Calculated properties

At the DFT (PBEsol) level, a Mn1 P4 Rh1(110) slab (P2/m) (9.7 Å film) (remark: doubtful: it includes the strain energy of another functional's geometry) shows a specific surface energy of 1.67 J m-2.
According to DFT (PBEsol), an ordered SnS1.5Se0.5(110) slab (Imm2) (5.2 Å film) has a specific surface energy of 0.35 J m-2.